Computed values

According to one-shot HSE06 on r2SCAN+rVV10 orbitals and geometries, a freestanding HfO₂ membrane with (100) faces and 6 cation layers, derived from the antipolar orthorhombic Pbca polymorph (indexed on a 10.0 × 5.2 × 5.0 Å cell, with 2 × (O replaced by 2 F) on each face per 26 Å² cell) (remark: not checked against measurements) has a surface energy (mean of both faces, relative to the crystal and free HF and H2O at 0 K) of -0.96 J/m², an energy relative to the bulk monoclinic (P21/c) phase and free HF and H2O at 0 K of -204.8 meV per cation, an energy of the crystal that it was cut from relative to the bulk monoclinic (P21/c) phase of 56.9 meV per cation, an energy change from the bare film (per O replaced by 2 F, taking up HF and giving off H2O, negative if favorable) of -2.392 eV and a change in ionisation energy from the bare film (from the bulk band edge, mean of both faces) of -0.09 eV.
At the LDA on r2SCAN+rVV10 geometries level, a free-standing (100) film of 6 cation layers cut from non-polar orthorhombic (Pbcn) ZrO2 (indexed on a 5.0 × 5.6 × 5.2 Å cell, at +3% biaxial strain, bare) (remark: not checked against measurements; the Pbcn crystal isn't quite a minimum) shows a surface energy (mean of both faces, relative to the equally strained crystal) of 1.81 J/m², an energy relative to the bulk monoclinic (P21/c) phase without strain of 814.3 meV per cation and a magnitude of the difference between its faces' vacuum levels of 0.00 eV.
At the r2SCAN on r2SCAN+rVV10 geometries level, a vacuum-separated Hf₀.₅Zr₀.₅O₂ (010) slab containing 8 cation planes and constructed from the non-centrosymmetric orthorhombic structure (space group Pca2_1) (polar axis c, Hf and Zr in alternate planes, with 2 H2O taken up on each face per 27 Å² cell) (remark: the same calculation in r2SCAN+rVV10 missed its lab check) shows a surface energy (mean of both faces, relative to the crystal and free H2O at 0 K) of -0.14 J/m² and an energy change from the bare film (per H2O taken up, negative if favorable) of -1.741 eV.